Computed values

When interstitial B at the Σ5 (310)[001] symmetric tilt grain boundary in CsCl-type NiAl (one B atom per 0.52 nm² of boundary, pulled along its normal at 0 K with the lateral lattice held, 112-site bicrystal 5.7 Å across at its narrowest with boundaries 13 Å apart, strain counted from the clean bicrystal's length, tension positive) is calculated with RPBE (remark: not fully relaxed), the normal component of stress at 18.75% extension is 13.4 GPa, the normal component of stress at 19.5% extension is 13.5 GPa and the normal component of stress at 21% extension is 13.5 GPa. We ran HSE on the complex formed by a P atom occupying a Si lattice site and the F interstitial (P_Si–F_i) in 4H-SiC (space group P6_3mc, #186) (4H polytype, charge +1, spin 1/2, on the quasi-cubic site of Si, about C1 symmetry, nucleus: P with 4 C at 1.77 to 1.84 Å, part of the defect, 1.77 Å from the atom with the most spin) (remark: this charge is never the stable one; the isotropic part lacks core polarization) and found that its ³¹P Fermi contact hyperfine constant is -27.4 MHz and its dipolar ³¹P hyperfine coupling T (A∥ = A_iso + 2T) is -3.18 MHz. When anatase TiO2 with 4 Mg for Ti and 8 Sb for Ti in 12 formula units (lowest arrangement found, stress-free, space group Cm, the ideal anatase cell's axes a ≤ b, single domain at 0 K and fixed strain) is calculated with r2SCAN+rVV10 with PBEsol's Born charges and ε∞ (remark: this method missed its lab check), the effective dielectric constant along the a axis over a ±1 MV/cm field range is 9.47, the P_ind along a at 1 MV/cm is 0.75 μC/cm² and the energy-storage density W at E = 1 MV/cm (E ∥ a) is 0.38 J/cm³. When Pd on Ti's site in tetragonal SrTiO3 (space group I4/mcm) (charge -2, spin 1, about Ci symmetry, nucleus: Ti with 6 O at 1.80 to 2.02 Å, 3.89 Å from the atom with the most spin, mean of 2 alike) is calculated with HSE (remark: not checked against measurements; some of the distortion may be the host's own), the ⁴⁷Ti quadrupolar coupling constant is -28.1 MHz and the asymmetry of the EFG tensor is 0.31. We ran RPBE on r2SCAN geometries on V migration by the vacancy mechanism in RuSi (space group Pm-3m) (on Ru's site, paired with a vacancy of Ru, rich limits set by the pure elements or spontaneous vacancies, ignoring other compounds) (remark: the same calculation in r2SCAN missed its lab check; an upper bound; diffusion in real samples may be far faster) and found that its Q with thermal equilibrium vacancies (Ru-rich limit) is 4.19 eV and its Q with thermal equilibrium vacancies (Si-rich limit) is 3.72 eV. We ran r2SCAN+rVV10 on a tetragonal KNbO3(001) thin film (space group P4mm) with rhodium (001) top and bottom electrodes shorted together (16 cation planes thick, ending in NbO2 below and KO above, fcc Rh strained to fit the film, abrupt single-domain model, polarized toward the top interface, reached by spontaneous reversal from the opposite polarity, planes counted from the interface that the polarization points away from) (remark: not checked against measurements) and found that its average Bader charge of the cations in cation plane 7 is 2.85 e, its average Bader charge of the cations in cation plane 8 is 0.83 e, its average Bader charge of the cations in cation plane 9 is 2.85 e, its average Bader charge of the cations in cation plane 10 is 0.83 e, its average Bader charge of the cations in cation plane 11 is 2.85 e and its average Bader charge of the cations in cation plane 12 is 0.83 e. We ran PBEsol ΔSCF on r2SCAN+rVV10 geometries on a surface Ga atom (bonded to 3 As, and to O of the adsorbate; 0.4 Å below the adsorbate-free surface's top heavy atom; one of 2 alike) beside intact adsorbed O3 on bare GaAs (110) substrate (coverage 0.74 per nm²) (remark: its lab check passed, but had no case like this; its calibration, in a metal, may not carry over; at best metastable, as a reacted form is lower; a bond of the surface opens) and found that its E_B(Ga 2p3/2) (adsorbate-free surface E_vac = 0, calibrated to one experimental line) is 1121.91 eV. When the band of the Si-O stretch of OH bonded to Si (mixed with the bend of OH bonded to Si; motion of the slab's own bonds; 7 modes per cell) at the reacting site before the step O-SiMe3* + WF6 → O-WF5* + SiMe3F (earlier: SiMe3(NMe2) binds at O-H and loses NMe2 as HNMe2) on α-cristobalite SiO2(101) slab bearing 4.9 single silanols (≡Si-OH) per square nanometer of surface (1.6 nm² cell) is calculated with GGA-PBEsol (remark: not checked against measurements), the IR band intensity per simulation cell (electric field along the surface normal) is 440 km/mol. We ran GGA-PBEsol on a 6-atom Au cluster on hydroxylated monoclinic HfO2(-111), with 2.3 terminal OH and 2.3 bridging OH per nm² (lowest form found, unreacted with the surface) (remark: the same calculation in r2SCAN+rVV10 missed its lab check; rests on an intact structure that is metastable against reacting with the surface) and found that its island binding energy per atom with respect to well-separated adatoms (> 0 if bound) is 1.58 eV, its energy to remove one atom from the cluster as an isolated adatom is 2.18 eV, its energy per metal atom referenced to the bulk phase of the metal is 1.13 eV, its average binding energy per atom of the supported cluster, free-atom reference (positive = bound) is 2.60 eV, its binding energy relative to separate adsorbed clusters of 4 and 2 atoms (positive if bound) is 0.50 eV and its binding energy relative to separate adsorbed clusters of 3 and 3 atoms (positive if bound) is 2.41 eV. We ran r²SCAN on an In atom (bonded to 5 O at 2.10 to 2.26 Å) in amorphous In-Ga-Zn oxide (In:Ga:Zn = 4:1:1) (defect-free, quenched sample 5) (remark: such values missed their lab check, which had only other elements; a learned potential made the glass) and found that its ¹¹⁵In nuclear quadrupole coupling constant (C_Q) is 256 MHz and its asymmetry η_Q of the quadrupole coupling tensor is 0.42. When interstitial H near the interface of amorphous Al2O3 on β-Ga2O3(-201) (0.2 Å into the β-Ga2O3 from interface 1, bonded to 1 O at charge +1, bonded to 3 Al at charge -1) is calculated with HSE (remark: one site in one model; one charge is only metastable; its depth differs with its charge; this method missed its lab check; includes rebonding), the mass-weighted atomic displacement on charge capture or emission, ΔQ (+1/-1) is 6.2 amu^½ Å. We ran r2SCAN+rVV10//rev-vdW-DF2 on H elimination from adsorbed Si3H8 to adsorbed SiH3SiH2SiH2 on Si-terminated IrSi(011) (lattice axes b < a < c) carrying 8.9 Cl/nm² (1.57 nm² cell) (remark: the same calculation in rev-vdW-DF2 missed its lab check on clean surfaces' barriers; the saddle has no imaginary mode on a rigid slab; DFT didn't follow the whole path) and found that its energy barrier for the surface reaction from the adsorbed initial state is 0.28 eV and its reverse activation energy relative to the separately adsorbed products is 2.06 eV. When one substitutional sulfur atom on the molybdenum sublattice 2.3 Å beneath the Mo/Si-terminated (110) facet of tetragonal-phase MoSi2 (S relaxes off the site) is calculated with rev-vdW-DF2, the h_S above the clean-surface top atomic plane is -1.21 Å, the deviation of the sulfur atom from the regular lattice position is 1.21 Å, the closest sulfur–silicon contact distance is 2.25 Å, the closest sulfur–molybdenum contact distance is 2.51 Å, the Bader charge on S is -1.05 e and the largest atomic displacement in the host lattice is 0.83 Å. When the complex formed by an Al atom occupying a Ga lattice site and the N self-interstitial (Al_Ga–N_i) in wurtzite GaN (space group P6_3mc, #186) (charge +2, C1 symmetry, local vibrational mode: the 6th highest of 8, mostly of atoms other than the defect's N and Al, in a phonon gap) is calculated with r²SCAN (remark: its lab check passed, but had no case like this), the vibrational frequency in the harmonic approximation is 444 cm^-1 and the harmonic wavenumber ν̃ with one nitrogen-14 atom 1.18 Å from the defect's nitrogen replaced by nitrogen-15 is 432 cm^-1. When the Ir_Cu + N_i defect complex in cubic Cu (space group Fm-3m, #225) (108-site supercell) is calculated with r²SCAN (remark: not checked against measurements; may not be converged with the k-mesh), the maximum binding energy among the configurations examined (attraction positive) is 0.004 eV. When Sc- and Mo-codoped o-Hf0.5Zr0.5O2 (Pca2₁), Sc at 12.5% and Mo at 6.25% of the cation sublattice (stress-free, one quasi-random Hf13Zr13Sc4Mo2O64 cell, uniform polarization reversal with the polar and spacer layers swapping roles) is calculated with r²SCAN (remark: not checked against measurements), the ΔE(reversed − initial), same dopant site occupancy is -1.8 meV per formula unit and the half the switched polarization along c is 45.2 μC/cm².